We ran BEEF-vdW on the (10-10) face of Ti5Co in No. 194 (t_film = 14.1 Å) and found that its work function is 3.93 eV.
We ran DFT-HSE06 on a (11-20) thin film of Zr4CSb2As (thickness ~7 Å, Sn replacing the outermost Sb atoms) and found that its work function is 3.81 eV.
We ran OFR2 on the (001) face of AuIn in No. 63 (t_film = 12.8 Å) and found that its work function is 4.29 eV.
When the (110) face of Sc5Ag4Al in No. 123 (t_film = 7.2 Å) is calculated with DFT-r2SCAN, the work function is 3.65 eV.
We ran r2SCAN+rVV10 on the (010) face of CaMgNi2In4 in No. 38 (t_film = 4.2 Å) and found that its work function is 3.49 eV.
We ran DFT-PBEsol on the (10-10) face of LaCu3Ge2 in No. 194 (t_film = 10.6 Å) and found that its work function is 4.36 eV.
We ran DFT-r2SCAN on the (11-20) face of LaPtPdIn in No. 187 (t_film = 4.6 Å) and found that its work function is 3.41 eV.
When the (110) face of CaLaZnIn in No. 216 (t_film = 5.3 Å) is calculated with DFT-PBEsol, the work function is 3.06 eV.
When the (100) face of Au2Ag3In2 in No. 12 (t_film = 9.6 Å) is calculated with DFT-PBEsol, the work function is 4.25 eV.
When a (0001) thin film of Ag3Ga2 (thickness ~11 Å, In replacing the outermost Ga atoms) is calculated with DFT-PBEsol, the work function is 3.98 eV.
When the (001) face of VPd in No. 129 (t_film = 11.9 Å) is calculated with BEEF-vdW, the work function is 5.00 eV.
We ran DFT-r2SCAN on the (110) face of Ti4Ta4W3 in No. 12 (t_film = 4.5 Å) and found that its work function is 4.34 eV.
When the (100) face of Y2ZrP3 in No. 139 (t_film = 9.7 Å) is calculated with DFT-HSE06, the work function is 3.58 eV.
We ran DFT-r2SCAN on the (11-20) face of MgYAu4Zn2 in No. 166 (t_film = 6.7 Å) and found that its work function is 4.17 eV.
We ran DFT-PBEsol on the (100) face of ScHfSn in No. 129 (t_film = 10.5 Å) and found that its work function is 3.78 eV.
We ran DFT-r2SCAN on a (10-10) film of AuBi (about 12 Å thick, with Sn for the outermost Bi) (remark: doubtful) and found that its work function is 4.39 eV.